DFT results

Sr3AlSb3 (space group Cmce)
functional: r²SCAN+rVV10
hole mass parallel to the c-axis: 0.43 m_e
hole eff. mass (b direction): 0.95 m_e
hole eff. mass (a direction): 1.1 m_e

Sr₃Ce₂HfP₆ (space group C2/m, no. 12)
functional: r²SCAN+rVV10
hole eff. mass (b direction): 0.79 m_e
hole eff. mass (a direction): 0.79 m_e
out-of-plane hole effective mass (⊥ ab): 1.3 m_e

Bi2HfS5 (space group Cmcm)
functional: r²SCAN+rVV10
hole eff. mass (a direction): 0.37 m_e
hole mass parallel to the c-axis: 0.69 m_e
hole eff. mass (b direction): 3.7 m_e

SrMoF₆ (space group C2/m, no. 12)
functional: r²SCAN+U
hole effective mass perpendicular to the bc plane: 42 m_e

Na2TbDyTe4 (space group P2/m)
functional: r²SCAN+rVV10
hole eff. mass (a direction): 0.37 m_e
hole eff. mass (b direction): 0.39 m_e
out-of-plane hole effective mass (⊥ ab): 2.3 m_e

RbRu(HF2)F4 (space group P1)
functional: r2SCAN meta-GGA
hole mass parallel to the c-axis: 16 m_e

TmCuS2 (space group Pnma)
functional: r2SCAN meta-GGA
hole eff. mass (b direction): 0.75 m_e
hole mass parallel to the c-axis: 1.3 m_e
hole eff. mass (a direction): 2.0 m_e

RbNH₂SO₃ (space group Pbca, no. 61)
functional: r2SCAN meta-GGA
hole mass parallel to the c-axis: 7.2 m_e
hole eff. mass (a direction): 8.6 m_e
hole eff. mass (b direction): 11 m_e